TMS-functionalized amorphous SiO₂ with 2.1 O-TMS groups/nm² and 2.1 OH groups/nm², etch step (*O)3Si(OH) + HF(g) + NH3(g) → (*O)3SiF + H2O(g) + NH3(g) (HF replacing OH, with NH3 as the proton's relay), at the Si that starts bonded to O at 1.60, O at 1.61, O at 1.62 and O at 1.65 Å, whose 1.62 Å bond breaks, 1.45 nm² cell by HSE06-D3(BJ)//r2SCAN+rVV10 (remark: not checked against measurements; a proton is already shared or passed in the adsorbed state; one patch of a glass that a learned potential made; one site of one small amorphous model) → pre-reaction coadsorption energy of the two molecules (negative values indicate binding) -1.40 eV